1. wurtzite zinc oxide, P_i: r2SCAN with HSE06 band edges (remark: further charges may be stable) PL FWHM (300 K, hole capture, initial charge +1) 0.57 eV
2. cubic Ni-Ta-Al compound Ni2TaAl (111) surface in Fm-3m, half a plane of Al termination above Ni: r²SCAN tensile surface stress τ averaged over in-plane directions 1.9 N/m
3. SrxCa1−xWO4 (x = 0.35) in I41/a, randomly substituted solid solution: r²SCAN mean nearest-neighbour Sr–O distance 2.56 Å, mean nearest-neighbour Ca–O distance 2.48 Å
4. pyrochlore-type scandium disilicate, O_i, in the growth that favours it most: r2SCAN with HSE06 band edges (remark: further charges may be stable) formation energy (charge 0, Fermi level at VBM) 4.24 eV, formation energy (charge -1, Fermi level at VBM) 7.24 eV, formation energy (charge -2, Fermi level at VBM) 10.32 eV
5. Ti5Te in Cmmm: r²SCAN net spin moment 0.00 μ_B/atom
6. monoclinic silicon diselenide in P21/c, Si_i: r2SCAN+rVV10 with HSE06 band edges zero-phonon line (ZPL) for electron capture at q = +1 2.16 eV, relaxation energy E_rel (electron capture, initial charge +1) 0.38 eV, mean phonon energy Eph for capture of an electron by the +1 charge state 24 meV, lower bound to the Huang-Rhys S factor for electron capture at a centre in charge state +1 15.5, classical ΔEb for nonradiative electron capture at charge +1 2.12 eV, Eem (radiative e⁻ capture, initial charge +1) 1.79 eV
7. monoclinic As2S2Se in P21/c, N_Se: r2SCAN+rVV10 with HSE06 band edges number of unpaired electrons in the +1 charge state 0.00, number of unpaired electrons in the 0 charge state 1, number of unpaired electrons in the -1 charge state 0.00
8. monoclinic BaO8P2Si in C2/m, Si_i, in the growth that favours it most: r2SCAN with HSE06 band edges E_form (EF at midgap) 6.73 eV
9. tetragonal calcium indium gallium nitride (Ca2InGaN2) in P4mm, (100) slab, half a plane of CaInN termination above CaGaN: r²SCAN tensile surface stress τ averaged over in-plane directions 0.4 N/m
10. TmSb in Fm-3m, (100) surface, ending in TmSb over TmSb: r2SCAN+rVV10 out-of-plane displacement of outer thulium atoms (positive away from the slab centre) -0.12 Å, out-of-plane displacement of outer antimony atoms (positive away from the slab centre) 0.12 Å
11. monoclinic pentabismuth heptaoxide nitrate in P21/c, Vac_Bi, site 4e at 0.3 0.56 0.41: r2SCAN with HSE06 band edges zero-phonon line (ZPL) for electron capture at q = 0 2.25 eV, relaxation energy E_rel (electron capture, initial charge 0) 1.24 eV, mean phonon energy Eph for capture of an electron by the 0 charge state 64 meV, classical ΔEb for nonradiative electron capture at charge 0 0.20 eV, Eem (radiative e⁻ capture, initial charge 0) 1.01 eV, emission bandwidth at room temperature for electron capture by a center of charge 0 0.72 eV
12. cubic titanium vanadium nitride (Ti3VN4) in Pm-3m, Va_N[0], site 3d at 0.5 0 0, N-rich: r²SCAN formation energy before relaxation 3.17 eV, change in net magnetisation 0.0 μ_B
13. orthorhombic strontium zirconium fluoride (Sr5Zr3F22) in P21212, (010) slab, F (out of 4 F) termination above SrZrF, 3 F (out of 4 F), 5 F, F, Sr3Zr, F, 5 F, 4 F, SrZrF, SrZrF, 4 F and 5 F: r²SCAN occupied surface-state energy relative to the VBM 0.22 eV, tensile surface stress τ averaged over in-plane directions 0.3 N/m
14. orthorhombic palladium germanide (Pd3Ge) in Cmcm, (130) slab, Ge termination above Pd: r²SCAN surface energy γ 1.22 J/m2
15. monoclinic strontium calcium oxide (SrCa5O6) in C2/m, (131) slab, SrCa5O6 termination above SrCa5O6, from the bulk band edges: HSE electron affinity χ -0.32 eV
16. rhombohedral lanthanum nickel oxide (LaNiO3) in R-3c: r²SCAN net spin moment 0.20 μ_B/atom